First-principles data

Formula  Symmetry  System  Theory  Result
LiNi4Cu7(001) slab  P-1  NSP calculation  RPBE  work function φ 4.73 eV
Zr2TiC2(20-1) slab  C2/m  -  r2SCAN  work function φ 3.37 eV
stibioclaudetite (SbAsO3)  -  -  QSGW with the vertex  bandgap E_g (QSGW + vertex) 5.70 eV; E_g^dir (QSGW + vertex) 5.83 eV
BiF3  Pnma  neutral Bi monovacancy  r2SCAN+rVV10  ΔM_tot per vacancy 1 μ_B
Ag16Cu8PtP7Se32  P1  -  r2SCAN  net spin moment 0.00 μ_B/atom
Ti3PdZn2  P4mm  -  r2SCAN  E_form -0.35 eV per atom
La3RhO6  R-3  -  G0W0@r2SCAN, before the exciton  computed fundamental gap from G0W0 without electron–hole interaction 3.14 eV
WTe3O12  P-1  -  r2SCAN  volume per atom 11.7 Å³ per atom
ScMg2Zn  F-43m  -  r2SCAN  bulk modulus B 57 GPa
GaSiO3  P-31m  -  r2SCAN  self-trapped electron level depth 1.33 eV; electron self-trapping energy 0.11 eV
Sr2Te  R-3m  (10-17) surface  r2SCAN+rVV10  surface energy γ 0.50 J m⁻²
NaPd3Sn2  P6mm  neutral Pd monovacancy, palladium chemical potential at its upper limit  r2SCAN  formation energy E_f 1.07 eV
Y5Te7  C2/m  -  r2SCAN  weighted surface energy of the Wulff shape 0.38 J m⁻²; area fraction of the dominant facet family in the Wulff shape 55 %; flatness of the minimum-surface-energy crystal shape 1.116; crystal elongation from the Wulff construction 1.14; Wulff shape sphericity Ψ 0.84; E_f of a 5 nm nanoparticle -1.559 eV per atom
Ag8Hf3Zr(PO4)8  P-1  -  r2SCANh  volume per atom 14.2 Å³ per atom
Y4AgS2(011) slab  Cmcm  -  r2SCAN  work function φ 2.69 eV
Na3Ca2TaO6  Fddd  -  HSE06  E_form -2.59 eV per atom
ZnMo2O7  P21  Sc atom occupying a Zn lattice site  the study of a defect in HSE06 (in r2SCAN's lattice)  E_C − E_D (HSE06) 1.17 eV; HSE06 acceptor ionisation energy of the defect, measured from the top of the valence band 4.51 eV; HSE06 energy separation between the deepest defect level and the nearest band edge 1.17 eV
BaCaGaF7  P21/c  -  r2SCAN  E_form -3.75 eV per atom
Cs4CaCl6  R-3c  -  r2SCAN+rVV10  bulk modulus B 17 GPa
KCaP  P4/nmm  (001) surface  r2SCAN  surface energy γ 0.27 J m⁻²
MoMnB2  Pmmn  -  r2SCAN  volume per atom 9.4 Å³ per atom
Al8Sb7N  F-43m  -  r2SCAN  ρ 4.28 g/cc; energy relative to competing phases 251 meV per atom; cohesive energy per atom 3.40 eV per atom; density of states at the Fermi level 0.17 per eV per atom
Rh5Si3  Pbam  -  r2SCAN  E_form -0.78 eV per atom
PtAs  P63/mmc  -  r2SCAN  net spin moment 0.00 μ_B/atom
Ca2Ti3O8  C2/m  -  HSE06  lowest antisite pair formation energy 2.59 eV
Ba2ZnS3  Pnma  -  r2SCAN+rVV10, with faces that a learned potential relaxed and DFT didn't  E_f (5 nm NP, from slabs relaxed by MLIP, not DFT) -1.849 eV per atom
Cu8Ga7TaO16  P1  -  r2SCAN  volume per atom 11.6 Å³ per atom
Zn4BeS5  I-4m2  -  HSE06  computed direct band gap 3.76 eV
InGeTe  R-3m  -  r2SCAN  shear elastic modulus 14 GPa; Young's modulus 34 GPa
HfSi  Cmcm  -  r2SCAN  weighted surface energy of the Wulff shape 1.692 J m⁻²; area fraction of the dominant facet family in the Wulff shape 72 %; flatness of the minimum-surface-energy crystal shape 1.03; crystal elongation from the Wulff construction 1.14; Wulff shape sphericity Ψ 0.89; E_f of a 5 nm nanoparticle -0.614 eV per atom
SiSe2  P21/c  Pb atom occupying a Se lattice site  r2SCAN+rVV10, against HSE06's band edges  donor CTL below the CB minimum 2.29 eV; acceptor ionisation energy (E_A − E_V) 2.56 eV; depth of the defect's deepest level from the nearer band edge 0.95 eV; peak emission energy E_em of the defect 1.57 eV; classical capture barrier 1.29 eV
RbNa3Li12Si4O16  I4/m  -  r2SCAN, quasi-harmonic to first order  mean linear thermal expansion coefficient at room temperature from r2SCAN 17.3 ×10⁻⁶ K⁻¹; Grüneisen γ (300 K, r²SCAN) 1.35; thermal pressure coefficient αK_T at room temperature calculated with r²SCAN 3.77 MPa/K